Q: What does DFT-r2SCAN give for NaCl-type ScAs?
A: The electron-phonon coupling strength λ is 0.099 and the electron mean free path at 300 K is 31.23 nm.

Task: estimate the DFT-r2SCAN result for C15 LaPt2 (Fd-3m, #227).
Answer: electron-phonon coupling strength λ 0.207 and electron mean free path at 300 K 10.18 nm

Q: What does DFT-PBEsol give for TiTaGe2Si2 (F222, #22)?
A: The electron-phonon coupling strength λ is 0.240 and the electron mean free path at 300 K is 15.68 nm.

Q: What does DFT-r2SCAN give for L12 SnPt3 (at 8 GPa)?
A: The electron-phonon coupling strength λ is 0.249 and the electron mean free path at 300 K is 7.061 nm.